Calculated properties

## Pb7Hf3O20 [Cmmm]
r2SCAN+rVV10 results
net moment: 0.00 μB per atom

## LaSCl (lanthanum sulfochloride) [R-3m]
HSE results
computed band gap: 4.16 eV

## AuTaNb2O8 [C2/c]
HSE results
computed least direct gap: 3.06 eV
computed band gap with spin-orbit coupling: 2.66 eV

## KLi2NbS4 [I-42m]
r2SCAN+rVV10, without spin-orbit coupling, averaged at 300 K, over all directions results
mean hole mass: 1.87 mₑ

## AgB3O5 [P-62c]
r²SCAN results
energy of formation: -2.14 eV per atom

## Rb2CaSiO4 [Pca21], (1 0 1)-oriented surface
r²SCAN results
remark: perhaps lowered by a distortion
surface energy: 0.57 J/m²

## MnCo3Ga4 [Im-3m]
OFR2 results
volume: 11.7 Å³ per atom

## RhCu3H [C2/m]
r²SCAN results
energy of formation: 0.01 eV per atom

## LiGdMg2Mo6O16 [P3m1]
r2SCAN+U results
energy of formation: -2.31 eV per atom

## KHf2N3 [P63/mmc], (0001)-oriented surface
r²SCAN results
remark: may be polar
surface energy: 2.10 J/m²

## Mg7Pt23Au4 [Cmmm], (0 1 0)-oriented surface
r²SCAN results
surface energy: 1.06 J/m²

## GdAg8Ga7O8S8 [P1]
r²SCAN results
density: 5.33 g/cm³
energy above competing phases: 92 meV/atom
cohesive energy: 4.08 eV/atom

## AgCN [R3m]
HSE results
computed least direct gap: 4.68 eV
computed band gap with spin-orbit coupling: 4.08 eV

## AcCuSb2 [I4/mmm], (1 0 7)-oriented surface
GGA-PBEsol results
surface energy: 0.83 J/m²

## ZrZnAs2 [Pmmn], (001) surface, slab: large
BEEF-vdW, on RPBE's structures results
adsorption energy of H by BEEF-vdW: 0.41 eV
adsorption energy of OH by BEEF-vdW: 0.56 eV
adsorption energy of H less that of OH by BEEF-vdW: -0.15 eV

## PdSn2 [Cmce]
r²SCAN results
density: 8.62 g/cm³
cohesive energy: 3.80 eV/atom
states at Fermi level: 0.296 per eV per atom

## ErZnGa [P63mc]
r²SCAN results
volume: 19.3 Å³ per atom

## grossite (monocalcium dialuminate)
HSE06 with spin-orbit coupling where it matters, over all directions results
mean electron mass: 0.44 electron masses

## LiYAlPN4 [I-4]
r2SCAN+U ΔSCF, scaled to measurement results
energy of Ce³⁺'s lowest 4f-5d absorption: 2.66 eV
energy of Ce³⁺'s 5d-4f emission: 2.48 eV

## Y2HfRu [Pnma], (010) surface
r²SCAN results
remark: on (010), C next to Y, H to Hf and Y
energy of CH4's fragments side by side in r2SCAN: -1.45 eV

## Sm6Ge2RuS14 [P3]
r²SCAN results
density: 5.26 g/cm³
energy above competing phases: 13 meV/atom

## Ru7IrO16 [Immm], (1 1 4)-oriented surface
r²SCAN results
work function: 5.32 eV

## Ca2BeZn3P4 [P21/m], (0 0 1)-oriented surface
the study of adsorption in HSE06 (starting from r2SCAN's structures) results
adsorption energy of CO by HSE06: -0.63 eV

## Li2ZnSnSe4 [I-4]
r2SCAN+rVV10 results
bulk modulus: 38 GPa